Calculations on the titanium aluminum antimonide Ti5AlSb2 (I4/mcm) with DFT-HSE06 (remark: doubtful: it includes the strain energy of another functional's geometry) yield a formation energy of -0.58 eV per atom.
Calculations on the Cu-Au-In compound Cu2Au6In (Immm) with DFT-r2SCAN yield a formation energy of -0.06 eV per atom.
With DFT-PBEsol, we obtain for the yttrium silver sulfide YAgS2 (P2/m) a formation energy of -1.38 eV per atom.
With MACE-MPA-0 (machine-learned potential), we obtain for the Zn-Al compound Zn3Al (P4/mmm) a formation energy of 0.03 eV per atom.
With r²SCAN+D3(BJ)-ATM, we obtain for TiNbGaC (P-6m2) a formation energy of -0.80 eV per atom.
With DFT-PBEsol, we obtain for In10N2As5PSb2 (Pm) a formation energy of 0.03 eV per atom.
Calculations on the Ta-Au-Al compound Ta2AuAl (P4/mmm) with DFT-PBEsol yield a formation energy of -0.18 eV per atom.
Calculations on Y4Si3GeO14 (P2_1) with DFT-HSE06 yield a formation energy of -3.21 eV per atom.
With DFT-HSE06, we obtain for MgBeCd4Zn2Te8 (Cm) a formation energy of -0.61 eV per atom.
With DFT-HSE06, we obtain for In2BPAs2 (Imm2) (remark: doubtful: it includes the strain energy of another functional's geometry) a formation energy of 0.03 eV per atom.
With DFT (LDA), we obtain for LaYBiSc3O9 (Cm) (remark: doubtful: it includes the strain energy of another functional's geometry) a formation energy of -3.31 eV per atom.
With DFT-r2SCAN, we obtain for Ba2ZnHg3Al2Ge2 (C2) a formation energy of -0.38 eV per atom.
With DFT-PBEsol, we obtain for wurtz-stannite Ag2HgGeS4 (Pmn21) a formation energy of -0.25 eV per atom.
With DFT-HSE06, we obtain for a sheet of cobalt platinum selenide CoPtSe4 (P2/m) (1 layer) (remark: doubtful: it includes the strain energy of another functional's geometry) a formation energy of -0.33 eV per atom.
With PET-OMat-S (machine-learned potential), we obtain for Fe6ZrGe4 (R-3m) (remark: not the ground state) a formation energy of -0.25 eV per atom.
With rMS-RPBEl, we obtain for the Mg-Ga-Al compound Mg2GaAl2 (P2/m) (remark: doubtful: it includes the strain energy of another functional's geometry) a formation energy of -0.02 eV per atom.
With DFT (LDA), we obtain for SrMoO3 (Imma) (remark: doubtful: it includes the strain energy of another functional's geometry) a formation energy of -2.95 eV per atom. Experimentally, SrMoO3 (Pm-3m) has a formation enthalpy of -306 kcal/mol, or -2.65 eV/atom (298 K).
Calculations on the Mo-Rh-Al-Ni compound Mo8Rh4AlNi3 (I4/mmm) with PET-OMat-S (machine-learned potential) yield a formation energy of -0.09 eV per atom.
Calculations on geikielite (MgTiO3) (R-3) with DFT-HSE06 yield a formation energy of -3.10 eV per atom. Measurements on it find a formation enthalpy of -1573 kJ/mol (geikielite, rhombohedral, 298 K).
With DFT-r2SCAN, we obtain for NiPd3Pt4Sn4 (Cm) a formation energy of -0.40 eV per atom.
With PET-OMAD-S (machine-learned potential), we obtain for Sc8C2N3 (C2/m) a formation energy of -1.20 eV per atom.
With DFT-PBEsol, we obtain for Sc4RuAg3 (P4/mmm) a formation energy of -0.40 eV per atom.
With DFT-r2SCAN, we obtain for Sr2ZnNBi (P2_1/m) a formation energy of -0.83 eV per atom.
With DFT (LDA), we obtain for the La-Ni-Ga compound LaNiGa (P6_3/mmc) (remark: doubtful: it includes the strain energy of another functional's geometry) a formation energy of -0.49 eV per atom.